compound	functional	high-frequency dielectric constant ε∞ (r2SCAN)	measured
cubic potassium tantalate	r2SCAN meta-GGA	4.91	electronic permittivity 4.592